AgSb2Te4 (R3m) | r2SCAN+rVV10 | calculated Eg 0.00 eV
Mg3ZnO4 (Pm-3m) | DFT (r2SCAN) | theoretical density 4.46 g/cm³ | decomposition energy (negative if stable) 22 meV atom⁻¹ | E_coh 4.86 eV atom⁻¹